DFT results

gaseous HfI3, 10 Pa diluted in 100 Pa N2 by unimolecular rate theory on ωB97M-V//PBE0-D3(BJ) (remark: this method missed its lab check on main-group rates; spin-contaminated) -> log10 of an upper bound on the total one-step unimolecular decomposition rate in s⁻¹ (100 °C) -31.5, log10 of an upper bound on the total one-step unimolecular decomposition rate in s⁻¹ (200 °C) -22.2, log10 of an upper bound on the total one-step unimolecular decomposition rate in s⁻¹ (300 °C) -16.3, log10 of an upper bound on the total one-step unimolecular decomposition rate in s⁻¹ (400 °C) -12.2